With PBEsol, we obtain for monoclinic FrK₂Ag₂AuBi₂ (C2/m) an E_form of -0.27 eV per atom.
Calculations on Y_Sn⁰ (9-fold site) in tetragonal La₂Y₄Sn₃O₂ (I4/mmm) (33-site supercell) with HSE06 yield an average DOS within approximately ±0.4 eV of the Fermi level of 0.426 states/eV per atom.
With OFR2, we obtain for a neutral Zr vacancy (17-fold site) in Zr5Sn3S (P63/mcm) (36-atom cell, from the pure elements) (remark: doubtful: it includes the strain energy of another functional's geometry) a formation energy E_f of 2.33 eV.
With PBEsol, we obtain for orthorhombic IrRhAu₄Zn₁₀ (Cmmm) an E_form of -0.23 eV per atom.
With PBEsol, we obtain for Sn_Ga (site 2 of 3) in monoclinic InGa₃Sb₄ (Pm) (1 out of 12) (remark: doubtful) a substitution energy E_sub of 0.57 eV.
Calculations on the (10-10) surface of Co4ZnGa3 (R-3m) (3.5 Å film) with HSE06 yield an average DOS within approximately ±0.2 eV of the Fermi level of 0.300 states/eV per atom, a spin polarization near EF of 32.73 % and a largest single-site spin moment (m_max) of 2.147 μB.
With PBEsol, we obtain for rhombohedral Pd₈AuSn₆ (R-3) an average volume per atom of 18.9 Å³/atom.
Calculations on a (100)-oriented film of KNa₂VO₄ (with a thickness of about 14 Å, orientation given in the ordered crystal's own axes) with PBEsol yield an ionization potential (IP) of 6.14 eV.
With HSE06, we obtain for Ga_Sb in chalcostibite copper antimony disulphide (1 out of 8) (remark: doubtful: it includes the strain energy of another functional's geometry) a substitution energy E_sub of -0.71 eV.
With HSE06, we obtain for Mg3ZnO4 (Imm2) an average volume per atom of 11.1 Å³/atom.
Calculations on monoclinic W₃ReSe₇Te (Pm) with r²SCAN+D3(BJ) yield an E_form of -0.42 eV per atom.
With r2SCAN, we obtain for the (001) face of orthorhombic Nb₆Mo₅Ge (Immm) (film 13.5 angstroms in thickness) a surface energy per unit area of 2.90 J/m2.
With HISS, we obtain for tetragonal ZrTaC₂ (P4/nmm) an average DOS within approximately ±0.2 eV of the Fermi level of 0.177 states/eV per atom.
With r2SCAN, we obtain for rock-salt ThC (Fm-3m) a length of lattice vector a of 5.363 Å, a ρ_calc of 10.51 g/cm³, an average distance from each atom to its closest neighbor of 2.681 Å and a shortest interatomic contact of 2.681 Å. Experiment gives ThC (Fm-3m) a = 5.34 Å (fcc) and a density of 10.65 g/cm³ (given as specific gravity).
With r2SCAN, we obtain for Rh4Co (C2/m) an average volume per atom of 13.3 Å³/atom.
Calculations on the (100) surface of CrGeO4 (I41md) (9.3 Å film) with HSE06 yield a largest single-site spin moment (m_max) of 2.439 μB.